formula & symmetry & case & functional & remark & result & measured \\
\hline
trigonal Cd$_{2}$MgSeTe$_{2}$ & P3m1 & - & PBE0@PBE & - & theoretical E$_{g}$ 1.86 eV & - \\
tetragonal BaAl$_{2}$ZrSe$_{6}$ & I$\bar{4}$2m & - & HSE06 & - & theoretical E$_{g}$ 0.22 eV & - \\
In2PSb & P-4m2 & - & PET-MAD-S 1.6 (machine-learned potential) & without LO-TO splitting & highest phonon wavenumber at q = 0 (without LO–TO splitting) 279 cm^-1 & - \\
PbSb2O6 & R3 & - & PBE & - & bulk elastic modulus 43 GPa & - \\
rhombohedral GaAl$_{6}$As$_{5}$Sb$_{2}$ & R3m & - & PBEsol & - & ΔH$_{f}$ -0.30 eV/atom & - \\
monoclinic Si & C2/m & - & PBE & - & theoretical E$_{g}$ 0.28 eV & Si (diamond structure, Fd-3m): band gap = 1.12 eV \\
orthorhombic Hf$_{3}$GeO$_{8}$ & Pmm2 & - & BLYP & doubtful & m$_{h}$* (harmonic average over directions) 1.868 m₀ & - \\
tetragonal Hf$_{2}$TiVN$_{4}$ & P4mm & uniaxial strain ε = -1.2% along [100] & PBEsol & - & volume per atom 10.2 Å³ per atom & - \\
monoclinic Sn$_{2}$PtS$_{5}$Se & Cm & - & r²SCAN+rVV10 & - & m$_{h}$* (harmonic average over directions) 0.505 m₀ & - \\
orthorhombic KB$_{2}$C$_{6}$ & Amm2 & uniaxial strain ε = +1% along [010] & PBE & - & density of electronic states g(E) within roughly 0.2 eV on either side of the Fermi level 0.227 states/eV per atom; stress along the uniaxial loading direction (positive for tension) 3.252 GPa & - \\
TiVC2 & Fd-3m & - & r²SCAN & doubtful: it includes the strain energy of another functional's geometry & ΔH$_{f}$ -0.81 eV/atom & - \\
monoclinic Zn$_{3}$MoN$_{4}$ & P2$_{1}$ & - & GLLB-SC & - & m$_{h}$* (harmonic average over directions) 0.892 m₀ & - \\